First-principles data

a-SiO2 with OH coverage of 4.1 nm⁻², surface O atom (bonded to H and Si; 0.4 Å below the surface's top heavy atom; one of 4 alike); r²SCAN on r²SCAN+rVV10 geometries (remark: one small patch, and a learned potential made the glass; the surface is metastable, as it has a lower form); ground-state partial charge on O from Bader analysis: -1.43 e; final-state Bader charge of O, including the core-hole charge: -0.95 e; initial-state O 1s CLS range over like atoms (max − min): 0.62 eV
baddeleyite-type hafnia, substitutional aluminum impurity at the hafnium site adjacent to a vacancy on the oxygen sublattice, charge +1, on the O site with 3 Hf at 2.04 to 2.14 Å; r2SCAN; Bader partial charge q on one oxygen atom lying 4.9 Å from the defect center: -1.34 e; Bader partial charge q on one oxygen atom lying 5.0 Å from the defect center: -1.33 e; Bader partial charge q on one oxygen atom lying 5.2 Å from the defect center: -1.32 e; Bader partial charge q on one hafnium atom lying 5.8 Å from the defect center: 2.66 e